DFT results

PBEsol run on La2Rh4NiPtB2 (space group I4/mmm) finished: formation energy = -0.67 eV per atom
r2SCAN+SOC run on In3Sb2 (space group P-3m1) finished: formation energy = -0.05 eV per atom
PET-MAD-S 1.6 (machine-learned potential) run on Pb3Si3Ge2 (space group Pmm2) finished: formation energy = 0.29 eV per atom
HSE06 run on rubidium hexachlorostannate (space group P-3m1) finished: formation energy = -1.58 eV per atom [expt.: Rb2SnCl6 (Fm-3m): formation enthalpy = -1529 kJ/mol (single crystal, 298 K)]
r2SCAN run on BaPtSi3 (space group I4mm) finished: formation energy = -0.64 eV per atom
vdW-DF-cx run on ScHfPtPd (space group F-43m) (remark: doubtful: it includes the strain energy of another functional's geometry) finished: formation energy = -0.95 eV per atom
MACE-MPA-0 (machine-learned potential) run on RuCu3 (space group P-6m2) finished: formation energy = 0.16 eV per atom
PBEsol run on AgCu3Al2 (space group Cmmm) finished: formation energy = -0.14 eV per atom
RPA@PBEsol run on Ni2PtCo (space group P4/mmm) (remark: doubtful: it includes the strain energy of another functional's geometry) finished: formation energy = -0.09 eV per atom
r2SCAN run on Ag2Ga2SeSTe2 (space group C2) finished: formation energy = -0.44 eV per atom
PBEsol run on Mg2Ag4Si2SeS7 (space group Pm) finished: formation energy = -0.64 eV per atom
PET-OMat-S+D3(BJ) (machine-learned potential) run on AuC4N3 (space group Ima2) finished: formation energy = 0.53 eV per atom
PBEsol+D3(BJ) run on Sn3Pb5 (space group P-43m) (remark: doubtful: it includes the strain energy of another functional's geometry) finished: formation energy = 0.30 eV per atom
optB86b-vdW run on Cd4SnSiO8 (space group F-43m) finished: formation energy = -1.62 eV per atom
HSE06 run on ZrSn2 (space group I4/mcm) finished: formation energy = -0.28 eV per atom
HSE06 run on Sn2Si3C4Ge (space group I-4m2) finished: formation energy = 0.44 eV per atom
HSE06 run on Ba2AgCuP2 (space group P-6m2) finished: formation energy = -0.84 eV per atom
r2SCAN run on Hf2PbC (space group P63/mmc) finished: formation energy = -0.75 eV per atom
RPA@PBEsol run on TaRh (space group P4/mmm) (remark: doubtful: it includes the strain energy of another functional's geometry) finished: formation energy = -0.49 eV per atom
PET-OMat-S (machine-learned potential) run on PbSnSTe (space group P2/m) finished: formation energy = -0.40 eV per atom
MS1 run on Hf2SiGeO8 (space group I-4m2) finished: formation energy = -3.00 eV per atom
rev-vdW-DF2 run on Mg2Pd3As (space group R-3m) finished: formation energy = -0.55 eV per atom
rVV10 run on CuAgS2C2O6F6 (space group R3) finished: formation energy = -1.24 eV per atom
PET-OMAD-S (machine-learned potential) run on B2NP (space group Pmn2_1) finished: formation energy = -0.43 eV per atom